the reaction (CH3)2NNH2* → N(CH3)2* + NH2* on Ru(0001) precovered with 1.3 hfac per nm², 1.59 nm² cell, hfac: hexafluoroacetylacetonate by optB88-vdW//rev-vdW-DF2 (remark: the same calculation in rev-vdW-DF2 missed its lab check on clean surfaces' barriers; the clean surface's cell may differ in width) => energy of the transition state less that on the clean surface, both relative to the gas -0.54 eV